Calculated properties

## CaMn₂NP (Cmcm, no. 63)
WC results
magnetic moment per atom: 0.41 μB per atom

## CaRh₂O₆ (P3̄1m, no. 162)
PBEsol results
density of states N(E) averaged over approximately EF ± 0.2 eV: 0.820 states/eV per atom
spin polarisation near the Fermi level: 38.73 %
highest spin moment of any atom: 0.413 μ_B

## MnSO₄ (manganese(II) sulfate) (Cmcm, no. 63), ε_biax = -3.6% in the (001) plane, all other strains zero
optB86b-vdW results
highest spin moment of any atom: 4.521 μ_B
experiment: unstrained MnSO4 (orthorhombic, Cmcm): ordered moment 4.8 μB (for Mn, 4.2 K)

## wurtzite-stannite copper zinc tin sulfide, -2.4% biaxial strain parallel to (010)
PBEsol results
strain energy: 9.912 meV atom⁻¹
average in-plane stress (tensile positive): -3.294 GPa